Formula; Symmetry; Theory; Result
Ta4CoCu; P4/mcc; r2SCAN; "nearest neighbours (Co–Co) 2.45 Å; nearest neighbours (Cu–Cu) 2.45 Å; nearest neighbours (Ta–Co) 2.58 Å"
Fe2InI6Cl2; P1; r2SCAN+U+rVV10; "nearest neighbours (Fe–Cl) 2.14 Å; nearest neighbours (Fe–I) 2.60 Å; nearest neighbours (In–I) 2.83 Å"
U3MgRb4O12; Im-3m; r2SCAN; "nearest neighbours (U–O) 1.98 Å; nearest neighbours (Mg–O) 2.30 Å; nearest neighbours (Rb–O) 3.03 Å"
AlBaSiF; P4/nmm; r2SCAN; "nearest neighbours (Al–Si) 2.57 Å; nearest neighbours (Ba–F) 2.63 Å"